crystal  symmetry  functional  result  experiment
Ag2CdSnTe4  I-42m, no. 121  HSE06 hybrid DFT  maximum phonon frequency ω_max at Γ (HSE06, no NAC) 189 cm-1; IR intensity of the strongest mode (HSE06) 224 km/mol per formula unit; total IR intensity per unit volume (HSE06) 2.80 km/mol per Å³; HSE06-calculated ratio of the strongest infrared line's strength to the summed strength of all lines 29 %; HSE06 frequency of the most intense IR mode 178 cm-1  -
LiYMgWO6  P2_1, no. 4  PBE0  theoretical minimum direct band gap 6.00 eV; calculated density 5.97 g/cm^3  -
LiMn3O6  C2/c, no. 15  r2SCAN meta-GGA  G 68 GPa; Young's modulus 172 GPa  -
AlB2-type MnB2  P6/mmm, no. 191  r2SCAN meta-GGA  ΔEf -0.34 eV atom⁻¹  formation enthalpy -94.14 kJ/mol, or -0.3252 eV/atom (298 K)